Computed values

Crystal & Symmetry & Method & Result \\
\hline
RbLiCN$_2$ & P2/c & DFT-r2SCAN & calculated band gap 3.9 eV \\
SnSe$_2$ & I$\bar{4}$2d & r²SCAN+rVV10 & electron density of states mass 0.22 m_e; effective density of conduction states at 300 K 2.6e+18 per cm³; distance to the next conduction band 0.70 eV; hole mass 0.83 m_e; hole density of states mass 0.93 m_e; effective density of valence states at 300 K 2.2e+19 per cm³ \\